First-principles data

1. aluminum nitride AlN (space group P63mc), γ-line for a rigid shift of 1/3[1-100] on the (0001) plane, glide set, 2% biaxial tensile strain in the slip plane: r2SCAN meta-GGA slip vector length 1.830 Å
2. fluorinated (-111) facet of m-HfO2 (θ_F = 18.3 nm⁻²), C atom (bonded to 3 H and N; one of 2 alike) of intact adsorbed SiMe3(NMe2), surface coverage 0.76 nm⁻²: PBEsol ΔSCF on r²SCAN+rVV10 geometries (remark: its lab check passed, but had no case like this; the surface is metastable, as it has a lower form; a bond of the surface opens) core-level C 1s binding energy (from the vacuum level of the adsorbate-free surface, calibrated to one measured line) 292.57 eV
3. inward diffusion of N at the Si-terminated C54-TiSi2(111) surface, axes a < b < c, 1.5 N atoms/nm², from its most stable site on the surface to that up to 2.15 Å deep: BEEF-vdW + harmonic transition-state theory on rescaled rev-vdW-DF2 geometries and vibrations (remark: not checked against measurements; the clean surface is partly reconstructed) log10 of the rate constant in s⁻¹ (200 °C) 0.4, log10 of the rate constant in s⁻¹ (300 °C) 2.6, log10 of the rate constant in s⁻¹ (400 °C) 4.1
4. gaseous LaH(vinyl)2, name: hydridodivinyllanthanum: binary-encounter-Bethe (BEB) theory on Hartree-Fock orbitals with an ωB97M-V threshold (remark: not checked against measurements; Hartree-Fock's electronic state may differ from DFT's) total electron-impact ionization cross section at 70 eV 16.4 Å², total electron-impact ionization cross section at 100 eV 15.6 Å², total electron-impact ionization cross section at 200 eV 12.0 Å², total electron-impact ionization cross section at 500 eV 6.85 Å², total electron-impact ionization cross section at 1000 eV 4.11 Å²
5. beta-Si3N4 (space group P63/m), vacancy of N next to a vacancy of Si, charge 0, spin 1/2, on the N site with 3 Si at a mean 1.73 Å, about Cs symmetry, nucleus: Si with 4 N at 1.70 to 1.77 Å, 3.41 Å from the atom with the most spin, mean of 2 alike: r²SCAN on HSE06 geometries (remark: the isotropic part lacks core polarization) isotropic ²⁹Si hyperfine coupling a 2.63 MHz, axial ²⁹Si hyperfine coupling b (A∥ = a + 2b) -0.36 MHz
6. amorphous In-Zn oxide (In:Zn = 1:3), O atom (bonded to 2 In and 2 Zn; 2.89 Å from the defect) at an O vacancy (charge 0; the missing O was bonded to 1 In and 3 Zn; nearest metals Zn at 1.7 Å, Zn at 1.8 Å, In at 2.0 Å, Zn at 2.4 Å and In at 3.3 Å): r2SCAN meta-GGA (remark: such values missed their lab check; a learned potential made the glass) quadrupole coupling C_Q of ¹⁷O -1.80 MHz, field-gradient asymmetry η 0.24
7. TiN(001)–monoclinic HfO2(010)–TiN(001) sandwich structure, Hf atom (bonded to 6 O at 2.02 to 2.22 Å and 1 N at 2.59 Å; bonded to the added O; 2.6 Å into the monoclinic HfO2(010) from the electrode's outer plane) at interstitial O (2.1 Å into the monoclinic HfO2(010) from the electrode's outer plane) in a stack: r²SCAN ΔSCF (remark: atoms' shifts narrowly missed their lab check; one small model of the interface; the stack has a lower, rebuilt form; includes a wider rearrangement of the stack; atoms move off their sites; a final state screened by an electron from the metal, up to 1 eV under the poorly screened one; the oxide's binding energies are probably too high) difference of the Hf 4f binding energy from that of gaseous HfF4 (the solid's counted from the Fermi level, and the gas's from the vacuum level) -8.05 eV
8. isolated neutral B–Ca atom pair, ΔE = E_pair − ΣE_atom, lowest electronic state identified: scalar-relativistic CCSD(T) (remark: not checked against measurements) interaction energy (1.4 Å apart) 6.705 eV, interaction energy (1.5 Å apart) 5.016 eV, interaction energy (1.6 Å apart) 3.737 eV, interaction energy (1.8 Å apart) 1.578 eV, interaction energy (2 Å apart) 0.278 eV, interaction energy (2.2 Å apart) -0.254 eV
9. gaseous GeFBr3, name: tribromofluorogermane: ωB97M-V//ωB97X-D3(BJ) Br 4p share of the orbital emptied by vertical ionization 100 %, root-mean-square radius of the orbital emptied by vertical ionization 2.4 Å
10. the Σ15 (5-12)[11-2] symmetric tilt grain boundary in bcc Nb: GGA-PBEsol (remark: not checked against measurements) work of separation 3.98 J/m²
11. methyl-functionalized amorphous SiO2 (model of SiOCH) with 2.8 Si-CH3/nm² and 1.4 OH/nm², reaction O-H* + Ru(EtCp)(dmpd) → O-Ru(EtCp)* + Hdmpd (Ru(EtCp)(dmpd) = (2,4-dimethylpentadienyl)(ethylcyclopentadienyl)ruthenium) at a full inhibitor layer of butylphosphonic acid (bound by BuPO3H2 + OH* → PC4H10O3* + H2O; 0.7 per nm²), 1.45 nm² periodic slab model: ωB97M-V//r²SCAN+rVV10 (remark: not checked against measurements; one patch of a glass that a learned potential made; the slab may have a lower form; the top may be a constrained point on the way into the layer) transition-state energy (relative to the separated reactants) 1.29 eV, shift of the transition-state energy by the inhibitor (inhibited less uninhibited surface, each at its best site) 0.86 eV
12. CuAu-ordered AlGaAs2 (space group P-4m2), Mg(Ga), chemically ordered alloy: HSE06 + a hydrogenic model with r²SCAN's band mass (remark: not checked against measurements) transition level above valence band (0/-1) 0.04 eV, transition level below conduction band (0/-1) 1.81 eV
13. gaseous Hf(OH)Cl3: ωB97X-D3(BJ) dipole moment 2.94 D
14. HfO2:Ga (18.8 cat%) in the monoclinic P21/c phase with compensating V_O on 4.69% of sites, σ = 0, single SQS configuration, Hf26Ga6O61: GGA-PBEsol mean static permittivity (at fixed strain) 17.4, lowest principal static permittivity (at fixed strain) 15.7, middle principal static permittivity (at fixed strain) 17.8, highest principal static permittivity (at fixed strain) 18.8
15. Ta2O5 (amorphous), one Ar atom, diffusion bottleneck of a single cell, in an Ta5O5 ring, centered 0.56 Å from the closest atom of the guest-free glass, closest contact d(Ar–O) = 2.55 Å: rev-vdW-DF2 on r²SCAN+rVV10 geometries (remark: not checked against measurements; a learned potential made the glass; bonds of the glass change) barrier to permeation (highest point of the easiest path through the glass, relative to the free gas) 2.95 eV, barrier to diffusion (highest point of the easiest path through the glass, relative to the lowest site) 2.56 eV
16. the reaction O3* → O2* + O* on Ir(111) precovered with 5.8 O per nm², 1.03 nm² cell: r²SCAN+rVV10//rev-vdW-DF2 (remark: not checked against measurements; an adsorbed state may be short-lived; it may split as it lands) reaction energy (each species adsorbed separately) -1.91 eV
17. V- and N-doped o-ZrO2 (Pca2₁), V on 12.5% of cation sites and N on 6.25% of anion sites, σ = 0, single SQS configuration, Zr28V4O60N4: HSE06 hybrid DFT (remark: the polar phase is strongly distorted; a more distorted form of the stress-free polar phase is lower) mean static permittivity (at fixed strain) 28.4, static permittivity along the long axis a (at fixed strain) 21.3, static permittivity along b (at fixed strain) 31.1, static permittivity along the polar axis c (at fixed strain) 32.8
18. Σ3 (110) twist grain boundary in rock-salt TiC: r²SCAN + Landauer transport (remark: this method missed its lab check on pure metals' clean boundaries) specific resistance 29.2 fΩ m², mean electron reflection probability 90.3 %, Landauer conductance per area 0.03095 ×10¹⁵ S/m²
19. polar orthorhombic (Pca21) HfO2 with Y on 6.25% of the cation sites and F on 3.12% of the anion sites, stress-free, one quasi-random Hf30Y2O62F2 cell, uniform polarization reversal with the polar and spacer layers swapping roles: HSE06 on r²SCAN+rVV10 geometries (remark: another path to the same state is lower) calculated band gap (at the transition state) 6.57 eV
20. the reaction Al(N(CH3)2)2F* → Al(N(CH3)2)2* + F* on Al-terminated Al3Ti(110): harmonic transition-state theory on optB88-vdW//rev-vdW-DF2 (remark: the same calculation in rev-vdW-DF2 missed its lab check on barriers) log10 of the forward rate constant in s⁻¹ (200 °C) 6.9, log10 of the forward rate constant in s⁻¹ (300 °C) 8.1, log10 of the forward rate constant in s⁻¹ (400 °C) 8.9, log10 of the backward rate constant in s⁻¹ (300 °C, per site at unit coverages) 11.6, log10 of the reaction probability per collision from the gas (300 °C) 0.0
21. bixbyite In2O3 (space group Ia-3), P(O), q = +5, P relaxed off-site to a vacancy–interstitial-like geometry, no electron–phonon scattering, defect density 1e20 cm⁻³: HSE06 (partly with r²SCAN force constants) + T-matrix and Boltzmann transport (remark: the same calculation in r2SCAN missed its lab check on dopants that give free carriers; may not be converged in the phonon mesh; rough, as an atom is too loosely held to be harmonic) lattice thermal conductivity at 300 K (with only the defect's mass change) 12.7 W/(m K)
22. a-InGaZnO4, O atom (bonded to 2 In and 1 Zn; 3.64 Å from the defect) at an O vacancy holding one H (charge +1; as H on metal; the missing O was bonded to 3 In and 1 Zn; nearest metals In at 2.1 Å, In at 2.3 Å, In at 2.4 Å, Zn at 2.4 Å and Zn at 3.0 Å): r2SCAN meta-GGA (remark: not checked against measurements; a learned potential made the glass; without the cell's charged background, about 0.2 eV higher per unit of positive charge; with the core hole its sign may differ) initial-state O 1s binding-energy shift (relative to its element's mean in the defect-free film) -0.53 eV, initial-state O 1s binding-energy shift (relative to the same atom without the defect) 0.09 eV
23. gas-phase ligand exchange between Ir(CH2CHCH2)(CO)3 and SiH2Cl2 to form IrCl(CO)3 and SiH2ClCH2CHCH2: PW6B95-D3(BJ)//ωB97X-D3(BJ) (remark: not checked against measurements; part of the path wasn't followed, so the barrier may be higher) activation enthalpy at 298 K (from separated reactants, singlet path) 96.0 kJ/mol
24. polar dissociation of an isolated SiH2(CF3) molecule to SiH(CF3)⁺ and H⁻ by electron impact: ωB97M-V//ωB97X-D3(BJ) (remark: not checked against measurements) thermochemical threshold energy at 0 K 11.47 eV